DFT results

When the O-vacancy pair (O_i–Vac_Al) in trigonal Cu2Al3 (space group P-3m1) (vacancy at the 1a Wyckoff position of Al) is calculated with r2SCAN (remark: not checked against measurements; a lower pair with a displaced host atom isn't counted; only metastable, as the same atoms are lower as a pair), the formation energy relative to the most stable O site in the extreme Cu-rich limit, where a native defect has zero formation energy is 1.26 eV, the formation energy relative to the most stable O site in the extreme Al-rich limit, where a native defect has zero formation energy is 1.89 eV and the ΔE_f relative to the most stable O site (midpoint chemical potentials) is 1.50 eV.